First-principles data

| crystal | symmetry | method | remark | bulk modulus [GPa] |
|---|---|---|---|---|
| LaCoIrGe2 | I-4m2 | DFT (r2SCAN) | - | 129 |
| orthorhombic MnPt<sub>2</sub> | Immm, No. 71 | PET-OMat-S (machine-learned potential) | not the ground state | 125 |
| tetragonal Zr<sub>3</sub>Au<sub>2</sub>Cd | P4/mmm, No. 123 | DFT (PBEsol) | - | 123 |
| trigonal GaIn<sub>2</sub>Sb<sub>3</sub> | P3m1, No. 156 | PET-OMAD-S (machine-learned potential) | - | 43 |
| rhombohedral GeBiTe<sub>3</sub> | R-3, No. 148 | PET-OMat-S+D3(BJ) (machine-learned potential) | - | 25 |
| tetragonal Co<sub>3</sub>GeAl<sub>2</sub> | P4/mmm, No. 123 | HSEsol | - | 180 |
| monoclinic LaAlSeS | Pm, No. 6 | DFT (PBEsol) | - | 68 |
| trigonal TiPtS<sub>3</sub>Se | P3m1, No. 156 | rVV10 | - | 49 |
| rhombohedral CaPdLiZn | R3m, No. 160 | DFT (PBEsol) | - | 43 |
| monoclinic In<sub>4</sub>PAs<sub>3</sub> | C2/m, No. 12 | hybrid DFT (HSE06) | - | 75 |
| monoclinic MoPt<sub>2</sub>Ni<sub>2</sub> | C2/m, No. 12 | SevenNet-0 (machine-learned potential) | doubtful: it relaxed to a cell whose proportions differ from the given one's by over 8% | 232 |
| LaAu2AgZn2 | P-3m1 | DFT (PBEsol) | - | 97 |